Computed values

In2SnSe4 (C2/m) by r2SCAN+rVV10 => absorption of a small sphere in water (400 to 700 nm) 6.8 μm²/μm³, absorption of a small sphere in water (700 to 1350 nm) 2.9 μm²/μm³
YHfCo2 (P4/mmm) by r2SCAN meta-GGA => absorption of a small sphere in water (400 to 700 nm) 12 μm²/μm³, absorption of a small sphere in water (700 to 1350 nm) 8.2 μm²/μm³
Au1 Ba1 Cu1 Sn2 (I-4m2) by r2SCAN meta-GGA => absorption of a small sphere in water (400 to 700 nm) 17 μm²/μm³, absorption of a small sphere in water (700 to 1350 nm) 9.3 μm²/μm³
La1 Li2 O7 Ta2 (I4/mmm) by r2SCAN meta-GGA => absorption of a small sphere in water (400 to 700 nm) 5.2 μm²/μm³, absorption of a small sphere in water (700 to 1350 nm) 23 μm²/μm³
Au1 Ga1 Nb3 (P2_13) by r2SCAN meta-GGA => absorption of a small sphere in water (400 to 700 nm) 11 μm²/μm³, absorption of a small sphere in water (700 to 1350 nm) 3.5 μm²/μm³
TaCo3Ga2 (P-3m1) by r2SCAN meta-GGA => absorption of a small sphere in water (400 to 700 nm) 8.2 μm²/μm³, absorption of a small sphere in water (700 to 1350 nm) 3.2 μm²/μm³
Au5 La1 Si2 (Immm) by r2SCAN meta-GGA => absorption of a small sphere in water (400 to 700 nm) 18 μm²/μm³, absorption of a small sphere in water (700 to 1350 nm) 6.5 μm²/μm³
NaCuTiSeS2 (Cmcm) by r2SCAN meta-GGA => absorption of a small sphere in water (400 to 700 nm) 18 μm²/μm³, absorption of a small sphere in water (700 to 1350 nm) 4.0 μm²/μm³
La2YCoSn (P4/mmm) by r2SCAN meta-GGA => absorption of a small sphere in water (400 to 700 nm) 14 μm²/μm³, absorption of a small sphere in water (700 to 1350 nm) 5.3 μm²/μm³
C1 Nb1 Se2 Ta1 (P3m1) by r2SCAN+rVV10 => absorption of a small sphere in water (400 to 700 nm) 13 μm²/μm³, absorption of a small sphere in water (700 to 1350 nm) 6.2 μm²/μm³
C1 O3 Ti8 (C2/m) by r2SCAN meta-GGA => absorption of a small sphere in water (400 to 700 nm) 15 μm²/μm³, absorption of a small sphere in water (700 to 1350 nm) 4.9 μm²/μm³
Ir2 Ni2 W1 (C2/m) by r2SCAN meta-GGA => absorption of a small sphere in water (400 to 700 nm) 8.0 μm²/μm³, absorption of a small sphere in water (700 to 1350 nm) 3.5 μm²/μm³
Fe3 Sn1 Ta2 (P6_3/mmc) by r2SCAN meta-GGA => absorption of a small sphere in water (400 to 700 nm) 14 μm²/μm³, absorption of a small sphere in water (700 to 1350 nm) 4.6 μm²/μm³
Mg5 Zn6 (Cmmm) by r2SCAN meta-GGA => absorption of a small sphere in water (400 to 700 nm) 6.4 μm²/μm³, absorption of a small sphere in water (700 to 1350 nm) 2.6 μm²/μm³
In1 Ru3 Y4 (P4/mmm) by r2SCAN meta-GGA => absorption of a small sphere in water (400 to 700 nm) 18 μm²/μm³, absorption of a small sphere in water (700 to 1350 nm) 6.4 μm²/μm³
Ba3 Ga2 Zn9 (Immm) by r2SCAN meta-GGA => absorption of a small sphere in water (400 to 700 nm) 17 μm²/μm³, absorption of a small sphere in water (700 to 1350 nm) 5.1 μm²/μm³